- Hf2WPd [P4/mmm]: PET-OMat-S (machine-learned potential) bulk modulus 155 GPa
- GaAlSe3 (gallium aluminum selenide) [Cmc2_1]: HSE06+D3(BJ) electron effective mass 0.36 electron masses
- Sc2In2C (scandium indium carbide) [R-3m]: HSE06 hybrid DFT density of states within about 0.2 eV of the Fermi level 0.317 states/eV per atom
- SrCa2LaNi [P4/mmm]: optB86b-vdW volume 35 Å³ per atom